Computed values

| Crystal | Method | Remark | Result |
|---|---|---|---|
| pseudomorphic Ir film on Au(100) | PBEsol | the same calculation in r2SCAN+rVV10 missed its lab check on wetting | energy change per atom on transferring metal from its unstrained bulk to monolayer 1 (negative when it wets) 2.05 eV; ΔE_f (ML 2) per atom vs. unstrained bulk metal -0.41 eV; ΔE_f (ML 3) per atom vs. unstrained bulk metal 0.27 eV; surface energy change Δγ at 1 ML, with the film metal referenced to its bulk 3.94 J/m2; E_b(1 ML) = (E_slab + N E_atom − E_ML/slab)/N 6.33 eV; energy of the substrate-capped first monolayer relative to the uncapped overlayer, per film atom -0.83 eV |
| pseudomorphic Co on Nb(110) | RPBE | the same calculation in r2SCAN+rVV10 missed its lab check on wetting | energy change per atom on transferring metal from its unstrained bulk to monolayer 1 (negative when it wets) 0.14 eV; ΔE_f (ML 2) per atom vs. unstrained bulk metal 0.44 eV; ΔE_f (ML 3) per atom vs. unstrained bulk metal 0.42 eV; surface energy change Δγ at 1 ML, with the film metal referenced to its bulk 0.29 J/m2; E_b(1 ML) = (E_slab + N E_atom − E_ML/slab)/N 4.21 eV; energy of the substrate-capped first monolayer relative to the uncapped overlayer, per film atom 0.20 eV |
| pseudomorphic Zr film on Mo(100) | PBEsol | the same calculation in r2SCAN+rVV10 missed its lab check on wetting | energy change per atom on transferring metal from its unstrained bulk to monolayer 1 (negative when it wets) -1.27 eV; ΔE_f (ML 2) per atom vs. unstrained bulk metal 0.11 eV; ΔE_f (ML 3) per atom vs. unstrained bulk metal 0.00 eV; surface energy change Δγ at 1 ML, with the film metal referenced to its bulk -2.08 J/m2; E_b(1 ML) = (E_slab + N E_atom − E_ML/slab)/N 8.06 eV; energy of the substrate-capped first monolayer relative to the uncapped overlayer, per film atom 1.66 eV |
| pseudomorphic Os film on Al(111) | RPBE | the same calculation in r2SCAN+rVV10 missed its lab check on wetting | energy change per atom on transferring metal from its unstrained bulk to monolayer 1 (negative when it wets) 0.69 eV; ΔE_f (ML 2) per atom vs. unstrained bulk metal 0.31 eV; ΔE_f (ML 3) per atom vs. unstrained bulk metal -0.12 eV; surface energy change Δγ at 1 ML, with the film metal referenced to its bulk 1.53 J/m2; E_b(1 ML) = (E_slab + N E_atom − E_ML/slab)/N 6.91 eV; energy of the substrate-capped first monolayer relative to the uncapped overlayer, per film atom -1.02 eV |
| pseudomorphic Al film on Pt(100) | rev-vdW-DF2 | the same calculation in r2SCAN+rVV10 missed its lab check on wetting | energy change per atom on transferring metal from its unstrained bulk to monolayer 1 (negative when it wets) -1.40 eV; ΔE_f (ML 2) per atom vs. unstrained bulk metal -0.29 eV; ΔE_f (ML 3) per atom vs. unstrained bulk metal -0.01 eV; surface energy change Δγ at 1 ML, with the film metal referenced to its bulk -2.87 J/m2; E_b(1 ML) = (E_slab + N E_atom − E_ML/slab)/N 4.75 eV; energy of the substrate-capped first monolayer relative to the uncapped overlayer, per film atom -1.36 eV |
| pseudomorphic Nb film on Pd(100) | PBEsol | the same calculation in r2SCAN+rVV10 missed its lab check on wetting | energy change per atom on transferring metal from its unstrained bulk to monolayer 1 (negative when it wets) 0.03 eV; ΔE_f (ML 2) per atom vs. unstrained bulk metal -0.33 eV; ΔE_f (ML 3) per atom vs. unstrained bulk metal 0.30 eV; surface energy change Δγ at 1 ML, with the film metal referenced to its bulk 0.07 J/m2; energy of the substrate-capped first monolayer relative to the uncapped overlayer, per film atom -1.26 eV |
| pseudomorphic Rh film on Os(0001) | RPBE | the same calculation in r2SCAN+rVV10 missed its lab check on wetting | energy change per atom on transferring metal from its unstrained bulk to monolayer 1 (negative when it wets) -0.41 eV; ΔE_f (ML 2) per atom vs. unstrained bulk metal 0.03 eV; ΔE_f (ML 3) per atom vs. unstrained bulk metal 0.06 eV; surface energy change Δγ at 1 ML, with the film metal referenced to its bulk -1.00 J/m2; E_b(1 ML) = (E_slab + N E_atom − E_ML/slab)/N 5.40 eV; energy of the substrate-capped first monolayer relative to the uncapped overlayer, per film atom 0.61 eV |
| pseudomorphic Co film on Ta(110) | PBEsol | the same calculation in r2SCAN+rVV10 missed its lab check on wetting | energy change per atom on transferring metal from its unstrained bulk to monolayer 1 (negative when it wets) 0.11 eV; ΔE_f (ML 2) per atom vs. unstrained bulk metal 0.61 eV; ΔE_f (ML 3) per atom vs. unstrained bulk metal 0.48 eV; surface energy change Δγ at 1 ML, with the film metal referenced to its bulk 0.23 J/m2; E_b(1 ML) = (E_slab + N E_atom − E_ML/slab)/N 5.71 eV; energy of the substrate-capped first monolayer relative to the uncapped overlayer, per film atom 0.11 eV |
| pseudomorphic W on clean ZrN(100) | r2SCAN+rVV10 | this method missed its lab check on wetting | energy change per atom on transferring metal from its unstrained bulk to monolayer 1 (negative when it wets) 2.82 eV; ΔE_f (ML 2) per atom vs. unstrained bulk metal -1.03 eV; ΔE_f (ML 3) per atom vs. unstrained bulk metal 0.52 eV; surface energy change Δγ at 1 ML, with the film metal referenced to its bulk 4.32 J/m2; E_b(1 ML) = (E_slab + N E_atom − E_ML/slab)/N 5.53 eV |
| pseudomorphic Re on clean TiC(100) | r2SCAN+rVV10 | this method missed its lab check on wetting | energy change per atom on transferring metal from its unstrained bulk to monolayer 1 (negative when it wets) 1.99 eV; ΔE_f (ML 2) per atom vs. unstrained bulk metal -1.03 eV; ΔE_f (ML 3) per atom vs. unstrained bulk metal 0.81 eV; surface energy change Δγ at 1 ML, with the film metal referenced to its bulk 3.42 J/m2; E_b(1 ML) = (E_slab + N E_atom − E_ML/slab)/N 5.97 eV |
| pseudomorphic Zn film on V(100) | RPBE | the same calculation in r2SCAN+rVV10 missed its lab check on wetting; the slab's magnetism may be an artefact | energy change per atom on transferring metal from its unstrained bulk to monolayer 1 (negative when it wets) -0.67 eV; ΔE_f (ML 2) per atom vs. unstrained bulk metal -0.05 eV; ΔE_f (ML 3) per atom vs. unstrained bulk metal 0.05 eV; surface energy change Δγ at 1 ML, with the film metal referenced to its bulk -1.18 J/m2; E_b(1 ML) = (E_slab + N E_atom − E_ML/slab)/N 1.41 eV; energy of the substrate-capped first monolayer relative to the uncapped overlayer, per film atom 1.15 eV |
| pseudomorphic Zn film on Rh(100) | RPBE | the same calculation in r2SCAN+rVV10 missed its lab check on wetting | energy change per atom on transferring metal from its unstrained bulk to monolayer 1 (negative when it wets) -0.97 eV; ΔE_f (ML 2) per atom vs. unstrained bulk metal 0.04 eV; ΔE_f (ML 3) per atom vs. unstrained bulk metal 0.02 eV; surface energy change Δγ at 1 ML, with the film metal referenced to its bulk -2.10 J/m2; E_b(1 ML) = (E_slab + N E_atom − E_ML/slab)/N 1.71 eV; energy of the substrate-capped first monolayer relative to the uncapped overlayer, per film atom 0.52 eV |
| pseudomorphic Cu film on Nb(110) | rev-vdW-DF2 | the same calculation in r2SCAN+rVV10 missed its lab check on wetting | energy change per atom on transferring metal from its unstrained bulk to monolayer 1 (negative when it wets) -0.13 eV; ΔE_f (ML 2) per atom vs. unstrained bulk metal 0.17 eV; ΔE_f (ML 3) per atom vs. unstrained bulk metal 0.31 eV; surface energy change Δγ at 1 ML, with the film metal referenced to its bulk -0.27 J/m2; E_b(1 ML) = (E_slab + N E_atom − E_ML/slab)/N 3.73 eV; energy of the substrate-capped first monolayer relative to the uncapped overlayer, per film atom 0.80 eV |
| pseudomorphic Os film on Ni(111) | RPBE | the same calculation in r2SCAN+rVV10 missed its lab check on wetting; the program warned about an electronic state | energy change per atom on transferring metal from its unstrained bulk to monolayer 1 (negative when it wets) 0.85 eV; surface energy change Δγ at 1 ML, with the film metal referenced to its bulk 2.50 J/m2; E_b(1 ML) = (E_slab + N E_atom − E_ML/slab)/N 6.74 eV |
| pseudomorphic Fe film on W(110) | rev-vdW-DF2 | the same calculation in r2SCAN+rVV10 missed its lab check on wetting | energy change per atom on transferring metal from its unstrained bulk to monolayer 1 (negative when it wets) -0.11 eV; ΔE_f (ML 2) per atom vs. unstrained bulk metal 0.07 eV; ΔE_f (ML 3) per atom vs. unstrained bulk metal 0.26 eV; surface energy change Δγ at 1 ML, with the film metal referenced to its bulk -0.24 J/m2; E_b(1 ML) = (E_slab + N E_atom − E_ML/slab)/N 5.14 eV; energy of the substrate-capped first monolayer relative to the uncapped overlayer, per film atom 0.54 eV |
| pseudomorphic Ti on bare MgO(100) | r2SCAN+rVV10 | this method missed its lab check on wetting | energy change per atom on transferring metal from its unstrained bulk to monolayer 1 (negative when it wets) 1.16 eV; ΔE_f (ML 2) per atom vs. unstrained bulk metal -0.20 eV; ΔE_f (ML 3) per atom vs. unstrained bulk metal 0.06 eV; surface energy change Δγ at 1 ML, with the film metal referenced to its bulk 2.12 J/m2; E_b(1 ML) = (E_slab + N E_atom − E_ML/slab)/N 3.71 eV |
| pseudomorphic Ag film on Al(100) | PBEsol | the same calculation in r2SCAN+rVV10 missed its lab check on wetting | energy change per atom on transferring metal from its unstrained bulk to monolayer 1 (negative when it wets) -0.13 eV; ΔE_f (ML 2) per atom vs. unstrained bulk metal 0.07 eV; ΔE_f (ML 3) per atom vs. unstrained bulk metal -0.04 eV; surface energy change Δγ at 1 ML, with the film metal referenced to its bulk -0.27 J/m2; E_b(1 ML) = (E_slab + N E_atom − E_ML/slab)/N 3.22 eV; energy of the substrate-capped first monolayer relative to the uncapped overlayer, per film atom 0.08 eV |
| pseudomorphic Pb film on W(100) | r2SCAN+rVV10 | this method missed its lab check on wetting; the slab's magnetism may be an artefact | energy change per atom on transferring metal from its unstrained bulk to monolayer 1 (negative when it wets) -1.46 eV; ΔE_f (ML 2) per atom vs. unstrained bulk metal -0.02 eV; ΔE_f (ML 3) per atom vs. unstrained bulk metal 0.20 eV; surface energy change Δγ at 1 ML, with the film metal referenced to its bulk -2.34 J/m2; E_b(1 ML) = (E_slab + N E_atom − E_ML/slab)/N 4.56 eV; energy of the substrate-capped first monolayer relative to the uncapped overlayer, per film atom 4.65 eV |
| pseudomorphic Ag film on Au(110) | RPBE | the same calculation in r2SCAN+rVV10 missed its lab check on wetting | energy change per atom on transferring metal from its unstrained bulk to monolayer 1 (negative when it wets) -0.10 eV; ΔE_f (ML 2) per atom vs. unstrained bulk metal 0.03 eV; ΔE_f (ML 3) per atom vs. unstrained bulk metal -0.03 eV; surface energy change Δγ at 1 ML, with the film metal referenced to its bulk -0.13 J/m2; E_b(1 ML) = (E_slab + N E_atom − E_ML/slab)/N 2.12 eV; energy of the substrate-capped first monolayer relative to the uncapped overlayer, per film atom -0.03 eV |
| pseudomorphic Zn on bare ZrN(100) | PBEsol | the same calculation in r2SCAN+rVV10 missed its lab check on wetting | energy change per atom on transferring metal from its unstrained bulk to monolayer 1 (negative when it wets) 0.52 eV; ΔE_f (ML 2) per atom vs. unstrained bulk metal 0.01 eV; ΔE_f (ML 3) per atom vs. unstrained bulk metal 0.12 eV; surface energy change Δγ at 1 ML, with the film metal referenced to its bulk 0.80 J/m2; E_b(1 ML) = (E_slab + N E_atom − E_ML/slab)/N 1.06 eV |
| pseudomorphic Fe film on Nb(110) | r2SCAN+rVV10 | this method missed its lab check on wetting | energy change per atom on transferring metal from its unstrained bulk to monolayer 1 (negative when it wets) 0.32 eV; ΔE_f (ML 2) per atom vs. unstrained bulk metal 0.13 eV; ΔE_f (ML 3) per atom vs. unstrained bulk metal 0.34 eV; surface energy change Δγ at 1 ML, with the film metal referenced to its bulk 0.66 J/m2; E_b(1 ML) = (E_slab + N E_atom − E_ML/slab)/N 4.57 eV; energy of the substrate-capped first monolayer relative to the uncapped overlayer, per film atom 0.12 eV |
| pseudomorphic Hf on bare TiC(100) | r2SCAN+rVV10 | this method missed its lab check on wetting | energy change per atom on transferring metal from its unstrained bulk to monolayer 1 (negative when it wets) 0.12 eV; ΔE_f (ML 2) per atom vs. unstrained bulk metal -0.28 eV; ΔE_f (ML 3) per atom vs. unstrained bulk metal 0.18 eV; surface energy change Δγ at 1 ML, with the film metal referenced to its bulk 0.21 J/m2; E_b(1 ML) = (E_slab + N E_atom − E_ML/slab)/N 6.56 eV |
| pseudomorphic W on bare TiN(111), ending in Ti | rev-vdW-DF2 | the same calculation in r2SCAN+rVV10 missed its lab check on wetting; the slab's magnetism may be an artefact | energy change per atom on transferring metal from its unstrained bulk to monolayer 1 (negative when it wets) 0.78 eV; ΔE_f (ML 2) per atom vs. unstrained bulk metal 0.12 eV; ΔE_f (ML 3) per atom vs. unstrained bulk metal 0.45 eV; surface energy change Δγ at 1 ML, with the film metal referenced to its bulk 1.61 J/m2; E_b(1 ML) = (E_slab + N E_atom − E_ML/slab)/N 7.96 eV |
| pseudomorphic Ag on monolayer WS2 | PBEsol | the same calculation in r2SCAN+rVV10 missed its lab check on wetting | energy change per atom on transferring metal from its unstrained bulk to monolayer 1 (negative when it wets) 0.98 eV; ΔE_f (ML 2) per atom vs. unstrained bulk metal 0.14 eV; ΔE_f (ML 3) per atom vs. unstrained bulk metal 0.02 eV; surface energy change Δγ at 1 ML, with the film metal referenced to its bulk 1.84 J/m2; E_b(1 ML) = (E_slab + N E_atom − E_ML/slab)/N 2.10 eV |